Simulation summary

FeGeNiRu (space group F-43m, #216) | r2SCAN | λ at the reflectance dip: 490 nm | dip reflectivity R_dip: 49 %
Al3CuIr2Sc3 (space group P-62m, #189) | r2SCAN | λ at the reflectance dip: 520 nm | dip reflectivity R_dip: 52 %
CuSnTi (space group I4/mmm, #139) | r2SCAN | λ at the reflectance dip: 460 nm | dip reflectivity R_dip: 40 %
AuLi2Sn2 (space group I41/amd, #141) | r2SCAN | λ at the reflectance dip: 590 nm | dip reflectivity R_dip: 31 %
Sn3As4 (space group C2/m) | r2SCAN+rVV10 | λ at the reflectance dip: 530 nm | dip reflectivity R_dip: 53 %
GaNiRh2Sc4 (space group R-3m, #166) | r2SCAN | λ at the reflectance dip: 550 nm | dip reflectivity R_dip: 31 %
La4PtSTe2 (space group P2/m, #10) | r2SCAN+rVV10 | λ at the reflectance dip: 570 nm | dip reflectivity R_dip: 17 %
TiMoB (space group Cmcm) | r2SCAN | λ at the reflectance dip: 390 nm | dip reflectivity R_dip: 49 %